First-principles data

Q: What does DD-PBE0 + transition-state theory with r²SCAN prefactors give for H_i defect in amorphous In-W-Zn oxide, cation ratio In:W:Zn = 3:1:2 (S1 (155-atom structural model)) (remark: a learned potential made the glass; the activation energy is too high, to judge by measurements on In-Ga-Zn oxides)?
A: The Ea(D) of the defect (q = +1, 100–400 °C) is 1.01 eV and the log10 of the diffusion pre-exponential factor D0 in cm²/s, charge state +1, 100 to 400 °C is -2.0.